Within rev-vdW-DF2, the reaction H2* + I* → HI* + H* on Al-terminated θ-CuAl2(001) (remark: this method missed its lab check; only an estimate, as no saddle converged) is found to have an activation barrier from the separately adsorbed reactants of 1.36 eV.
Within r2SCAN+rVV10//rev-vdW-DF2, the reaction Ru(acac)2(CO)2* + O* → Ru(acac)2(CO)* + CO2* on Ru(0001) (acac: acetylacetonate) (remark: the same calculation in rev-vdW-DF2 missed its lab check; only an estimate, as no saddle converged) is found to have an activation barrier from the separately adsorbed reactants of 1.39 eV.